DFT results

AgInS5Zn3 [P1], Cl-for-S substitution (Cl_S) (site 5 of 10), 1 in 20 by PBEsol (remark: doubtful: the moment doesn't fit the electron count, so bands are partly filled on this k-mesh) => net spin magnetisation per cell 0.750 μB, highest spin magnetic moment among all atomic sites 0.175 μB
Cu2F8La [I422], neutral Xe at an interstitial site (Xe_i), 33-atom cell by HISS => net spin magnetisation per cell 3 μB, highest spin magnetic moment among all atomic sites 0.967 μB
Bi2MnO6Zn [R3], neutral H at an interstitial site (H_i), 30-atom cell by PBEsol => net spin magnetisation per cell 9.993 μB, highest spin magnetic moment among all atomic sites 3.144 μB
AlCl3 (aluminum chloride), Sn-for-Al substitution (Sn_Al) in a sheet, 1 in 8 by PBEsol+SOC => net spin magnetisation per cell 1 μB, highest spin magnetic moment among all atomic sites 0.323 μB, largest orbital moment magnitude on any atom 0.001 μB
L12 Au3Cu, vanadium-for-Au substitution, 1 in 24 by PBEsol (remark: doubtful) => net spin magnetisation per cell 3.148 μB
Cu2ZnSnS4 [I-42m], Be substituting for Sn, 1 in 4 by r²SCAN (remark: doubtful: the moment doesn't fit the electron count, so bands are partly filled on this k-mesh) => net spin magnetisation per cell 0.735 μB, highest spin magnetic moment among all atomic sites 0.052 μB
HfO8Ti3 [Cm], neutral Ti monovacancy (V_Ti) (site 2 of 3), 36-atom cell by r2SCAN+rVV10 => net spin magnetisation per cell 4 μB, highest spin magnetic moment among all atomic sites 0.743 μB
CoH6K2O8P2 [C2/m], neutral H monovacancy (V_H) (next to 1 P), 38-atom cell by r2SCAN+rVV10 => net spin magnetisation per cell 7 μB, highest spin magnetic moment among all atomic sites 2.666 μB
Ga5Al3As7Sb [Pm], neutral As vacancy (site 4 of 7), 32-atom cell by PBEsol (remark: doubtful) => net spin magnetisation per cell 0.169 μB, highest spin magnetic moment among all atomic sites 0.016 μB
Al3N2O6Sc3 [C2/m], neutral N monovacancy (V_N), 28-atom cell by PBEsol (remark: doubtful: the moment doesn't fit the electron count, so bands are partly filled on this k-mesh) => net spin magnetisation per cell 0.625 μB, highest spin magnetic moment among all atomic sites 0.120 μB
CdMg2Te6Zn3 [P1], neutral Zn monovacancy (V_Zn) (site 2 of 3), 24-atom cell by r²SCAN (remark: doubtful: the moment doesn't fit the electron count, so bands are partly filled on this k-mesh) => net spin magnetisation per cell 1.637 μB, highest spin magnetic moment among all atomic sites 0.260 μB
magnesium metagermanate ilmenite, Au-for-Mg substitution (Au_Mg), 1 in 8 by WC => net spin magnetisation per cell 1 μB, highest spin magnetic moment among all atomic sites 0.430 μB